DFT results

hybrid DFT (HSE06) run on ordered HfAs0.5P0.5(10-10) surface [R-3m], film thickness 6.4 Å finished: E_vac − EF = 4.29 eV
r2SCAN+rVV10 run on Y5Ru4Ni [P4/mmm], (101) surface, 9.9 Å film finished: E_vac − EF = 3.35 eV